Computed values

- NiMo3 [Pm-3n]: PBEsol electronic density of states near the Fermi level (within about 0.4 eV) 1.091 states/eV per atom, polycrystalline shear modulus in the Voigt-Reuss-Hill approximation 115.2 GPa, VRH-averaged elastic modulus E 302.5 GPa, stiffness matrix element C11 509.6 GPa, stiffness matrix element C12 149.7 GPa, stiffness matrix element C44 84.78 GPa